Mg11Zn4InS16 in I4/mmm, No. 139, (103)-oriented surface by r²SCAN -> E_surf 0.53 J/m^2